formula & space group & case & theory & result \\
\hline
ScPt3 & Pm-3m, no. 221 & cell parameters taken from ScGa3 & MACE-MPA-0 (machine-learned potential) & isotropic shear modulus μ (Hill approximation) 65.30 GPa; modulus of elasticity (Hill average) 169.3 GPa; elastic stiffness constant C11 205.3 GPa; elastic stiffness constant C12 105.0 GPa; elastic stiffness constant C44 77.88 GPa; VRH Poisson's ratio 0.296 \\
α-GeSe & Pnma & - & DFT (LDA) & isotropic shear modulus μ (Hill approximation) 24.09 GPa; modulus of elasticity (Hill average) 59.86 GPa; VRH Poisson's ratio 0.242 \\